Simulation summary

Formula  Case  Theory  Remark  Partial charge of the attacked yttrium from Bader analysis [e]  Bader charge of the leaving oxygen [e]
Y2O3 glass  reaction Y-O + HCl → Y-Cl + H-O of one molecule with one Y-O bond, pristine state, typical 2.23 Å bond, attacked Y [6 O], leaving O [4 Y, 104°, 110° and 115° to the bond]  r2SCAN+rVV10  a learned potential made the glass  2.18  -1.43